## Ni$_{21}$V$_{2}$B$_{6}$ in Fm$\bar{3}$m, no. 225, (110) surface, spin-restricted
r2SCAN results
surface energy per unit area: 2.67 J/m2